DFT results

Q: What does DFT-PBE give for BaPd2As2 [C2/m]?
A: The density of states within about 0.4 eV of the Fermi level is 0.486 states/eV per atom.

Q: What does DFT-PBE give for ZrNbCN [R3m]?
A: The density of states within about 0.4 eV of the Fermi level is 0.326 states/eV per atom.

Q: What does DFT-PBE give for Pt [Fm-3m] (remark: doubtful)?
A: The density of states within about 0.4 eV of the Fermi level is 1.562 states/eV per atom.

Q: What does DFT-PBEsol give for Re3Ir [I4/mmm]?
A: The density of states within about 0.4 eV of the Fermi level is 0.762 states/eV per atom.

Q: What does DFT-PBE give for ordered Zr0.5Ti0.5Si0.5Ge0.5 [Pm]?
A: The density of states within about 0.4 eV of the Fermi level is 0.398 states/eV per atom.

Q: What does r²SCAN+rVV10 give for palladium bromide (PdBr2) [R-3m] (remark: doubtful)?
A: The density of states within about 0.4 eV of the Fermi level is 1.361 states/eV per atom.

Q: What does DFT (r2SCAN) give for Al3Sn intermetallic [I4/mmm]?
A: The density of states within about 0.4 eV of the Fermi level is 0.405 states/eV per atom.

Q: What does DFT (LDA) give for PdRh intermetallic [P4/mmm] (superlattice period 1 + 1)?
A: The density of states within about 0.4 eV of the Fermi level is 1.606 states/eV per atom.

Q: What does DFT (LDA) give for NbWSeSTe2 [P3m1] (superlattice period 2 + 2) (remark: doubtful)?
A: The density of states within about 0.4 eV of the Fermi level is 0.459 states/eV per atom.

Task: estimate the DFT (r2SCAN) result for C15 HfNi2.
Answer: density of states within about 0.4 eV of the Fermi level 0.672 states/eV per atom

Task: estimate the WC result for IrCoSi2 [Pmc21].
Answer: density of states within about 0.4 eV of the Fermi level 0.425 states/eV per atom

Task: estimate the DFT-PBE result for CoRhNi2Cu2 [Pmm2] (1 + 1 superlattice).
Answer: density of states within about 0.4 eV of the Fermi level 1.225 states/eV per atom, spin polarisation near the Fermi level -52.69 % and largest spin moment on one atom 1.747 μB

Q: What does rSCAN give for Hf3Zr3AlSn [R3] (1 + 1 superlattice)?
A: The density of states within about 0.4 eV of the Fermi level is 1.110 states/eV per atom.

Q: What does LAK give for TiNbRe2 intermetallic [C2/m]?
A: The density of states within about 0.4 eV of the Fermi level is 0.569 states/eV per atom.

Task: estimate the DFT-PBE result for WN [P63/mmc].
Answer: density of states within about 0.4 eV of the Fermi level 0.411 states/eV per atom

Task: estimate the DFT (LDA) result for TaNbW2S4Se4 [Pm] (1 + 1 superlattice).
Answer: density of states within about 0.4 eV of the Fermi level 0.435 states/eV per atom